First-principles data

Within r2SCAN+rVV10, rhombohedral La2Th2Pu in R-3m is found to have a total magnetic moment per atom of 1.34 μ_B/atom.